When CH3C(CH2)NCCHN* dissociation to CH3C(CH)NCCHN* + H* on the CoSi(100) surface exposing both Co and Si is calculated with rev-vdW-DF2 (remark: this method missed its lab check), the barrier height from the adsorbed reactant to the transition state is 0.75 eV.

We ran B3LYP-D4/C-PCM on the intermediate in the aqueous cleavage of the Zn-O bond of Zn(OH)(H2O)2-OSn(OH)3 (a cluster model of an oxide of In, Ga, Zn or Sn, such as IGZO or ITO) by H2O2 (keeping its O-O bond) (3 further explicit waters, etchant at 1 mol/L, a path on which the metal first binds the new group; at this point: with the bond whole and a new group other than water on the metal) and found that its Zn–O distance to the leaving group is 1.996 Å.

When the octahedral-to-trigonal-bipyramidal conversion [ZnF2(H2O)4] → [ZnF2(H2O)3] in water (both S = 0) (water in the balanced reaction taken as liquid) is calculated with ωB97M-V/SMD//B3LYP-D4 with 12 explicit outer waters and a learned potential's vibrations (remark: not checked against measurements; unsure by about 10 kJ/mol), the standard-state Gibbs free energy change (25 °C) is 5.0 kJ/mol.

When an O atom (bonded to 3 In and 1 Zn; 2.76 Å from the defect) at interstitial H (charge -1; as H on metal; nearest metals In at 1.8 Å, In at 2.1 Å, Zn at 2.6 Å, Ga at 3.1 Å and In at 3.2 Å) in non-crystalline In–Ga–Zn oxide with [In]:[Ga]:[Zn] = 3:1:2 is calculated with r²SCAN (remark: not checked against measurements; a learned potential made the glass; usually not the lowest form at this charge; without the cell's charged background, about 0.2 eV higher per unit of positive charge; with the core hole its sign may differ), the initial-state ΔBE(O 1s) vs. the O mean in the defect-free film is 0.11 eV and the initial-state O 1s core-level shift (CLS) from the same atom's binding energy in the pristine structure is 0.25 eV.

We ran rev-vdW-DF2 on SiH2I2(ads) on HfSi(210) (Si-term., b < c < a) (remark: this method missed its lab check; some starts fell apart, so it may be short-lived) and found that its adsorption energy ΔE_ads (exothermic negative) is -2.08 eV and its energy of formation from HI(g), SiH4(g) and H2(g) is -3.41 eV.

We ran RPBE-D3//r2SCAN+rVV10 on HfCl4 adsorbed on an amorphous Al2O3 surface carrying 7.2 F per nm² (coverage 0.90 per nm², reacted: split into HfCl3 (on F and O) and Cl (on Al), 1 Hf-Cl bond opened) (remark: not checked against measurements; one small patch, and a learned potential made the glass; the surface is metastable, as it has a lower form; other products may be lower) and found that its energy change on reactive adsorption of the gas-phase molecule (negative if exothermic) is -1.04 eV.

When the reaction Hf(Me2amd)3* + Cl* → Hf vacancy + HfCl(Me2amd)3(g) (Me2amd = N,N'-dimethylacetamidinate) at a top Hf atom (originally bonded to 4 O and 3 Cl) on Cl-terminated m-HfO2(-111) (9.2 Cl nm⁻²) (surface area of 1.31 nm² per cell) is calculated with rev-vdW-DF2//r2SCAN+rVV10 (remark: not checked against measurements; includes the strain of a crowded layer; may include a rearrangement of the surface), the energy change on desorption of the etch product is 1.71 eV.

We ran r2SCAN ΔSCF on r2SCAN+rVV10 geometries on a Si atom (in C8H11O2Si; bonded to 2 O and C, and to O of the surface) of the adsorbed product of the step O-H* + SiPh(OMe)3 → O-SiPh(OMe)2* + MeOH on amorphous SiO2 with a surface OH density of 4.1 nm⁻² (coverage 0.69 × 10¹⁴ cm⁻²) (remark: not checked against measurements; one small patch, and a learned potential made the glass; the surface is metastable, as it has a lower form; the product may have lower forms) and found that its core-level Si 2p3/2 binding-energy shift (relative to Si bonded to 3 O and C in gaseous SiPh(OMe)3) is 0.67 eV, its initial-state part of the Si 2p3/2 shift (relative to Si bonded to 3 O and C in gaseous SiPh(OMe)3) is 1.27 eV and its final-state (screening) part of the Si 2p3/2 shift (relative to Si bonded to 3 O and C in gaseous SiPh(OMe)3) is -0.60 eV.

We ran HSE06 on substitutional Ta (TaSi) in Si (ground-state configuration in each charge state) and found that its minimum eigenvalue of the elastic dipole tensor P(q = +1), electron chemical potential at the VBM (positive for a defect that expands the host) is -10.7 eV, its intermediate principal double-force moment of the defect (elastic dipole, positive = expansive), charge +1, Fermi level at the top of the valence band is 6.1 eV and its most positive principal value of the elastic dipole tensor for charge state +1, Fermi level pinned at the VBM (positive for an expansive defect) is 6.1 eV.

We ran harmonic transition-state theory on r2SCAN+rVV10//rev-vdW-DF2 on the reaction Ru(CH2CHCHCH2)(PhEt)* + O* → Ru(CH2CHCHCH2)* + cyclo[C(CH2CH3)(O)CHCHCHCHCH]* on Ru(0001) (PhEt: ethylbenzene) (remark: the same calculation in rev-vdW-DF2 missed its lab check on barriers; the path may rise further; only an estimate, as no saddle converged) and found that its log10(k_f/s⁻¹) at 200 °C, per site at unit coverages is -7.5, its log10(k_f/s⁻¹) at 300 °C, per site at unit coverages is -3.9, its log10(k_f/s⁻¹) at 400 °C, per site at unit coverages is -1.4 and its log₁₀(k_−1/s⁻¹), reverse step, per site with θ = 1 for each reacting adsorbate, T = 300 °C is -0.2.

When an O atom (neighbours Ga at 1.97 Å (which has 5 O), In at 2.14 Å (4 O), In at 2.24 Å (6 O), In at 2.42 Å (5 O); 4.18 Å from the defect) at an O vacancy holding one H (charge 0; as H on metal; the missing O was bonded to 2 In, 1 Ga and 1 Zn; nearest metals In at 1.6 Å, Ga at 2.3 Å, Zn at 2.3 Å, In at 2.4 Å and Ga at 3.4 Å) in a-InGaZnO4 model prepared by cooling at 3 K/ps is calculated with LAK on r2SCAN geometries (remark: not checked against measurements; a learned potential made the glass; it may ionize in a larger cell; this form is never the stable one in HSE06), the contact hyperfine parameter for O-17 is -41.8 MHz, the smallest-magnitude principal value of the ¹⁷O hyperfine tensor is -33.3 MHz, the principal value of A(¹⁷O) with the second-largest magnitude is -33.5 MHz and the largest-magnitude principal component of the oxygen-17 hyperfine interaction is -58.6 MHz.

We ran PBEsol on w-AlN with 25% Sc on the cation sublattice, ordered as complete columns parallel to c (no external stress, supercell composition Al36Sc12N48) and found that its √(C_33^D/ρ) is 9.20 km s⁻¹.